- zinc-blende GeSi in F-43m, point defect Ba_Ge, chemical potentials referenced to the elemental phases: rev-vdW-DF2 with HSE06 band edges (remark: not converged with the cell's size; not checked against measurements) defect formation enthalpy with the Fermi energy at midgap 2.74 eV, favored charge state for the Fermi level at the gap center -1 e
- zinc-blende indium monophosphide in F-43m, point defect Fe_i, chemical potentials referenced to the elemental phases: rev-vdW-DF2 with HSE06 band edges (remark: a lower state may be missing; not checked against measurements) defect formation enthalpy with the Fermi energy at midgap 2.08 eV, favored charge state for the Fermi level at the gap center 1 e